Calculated properties

| Compound | Symmetry | Theory | Elastic constant (C11) [GPa] | Elastic constant (C12) [GPa] | Elastic constant (C13) [GPa] | Elastic constant (C22) [GPa] | Elastic constant (C23) [GPa] | Elastic constant (C33) [GPa] |
|---|---|---|---|---|---|---|---|---|
| C14H18Ag2I4N2 | P-1, no. 2 | r2SCAN+rVV10 | 17.6 | 10.7 | 9.7 | 21.5 | 9.4 | 29.3 |